Simulation summary

formula  space group  system  functional  remark  formation enthalpy [eV per atom]
K3RbPbP2 (potassium rubidium lead phosphide)  #160  -  GGA-PBEsol  -  -0.09
BaSrSnBiO6  #216  -  r²SCAN  -  -2.19
intermetallic CrCo8  #139  -  PET-OMat-S (machine-learned potential)  -  0.05
intermetallic CrPt9Ag2  #123  FM  GGA-PBEsol  -  -0.06
Ti2PtNiSi2 (titanium platinum nickel silicide)  #160  -  WC  doubtful: it includes the strain energy of another functional's geometry  -0.87
intermetallic CoCu  #164  -  PET-OMat-S (machine-learned potential)  -  0.21
In3Al4As4Bi3  #160  -  GGA-PBEsol  -  -0.09
TiCo4Al3  P4/mmm  -  PET-OMat-S (machine-learned potential)  -  -0.59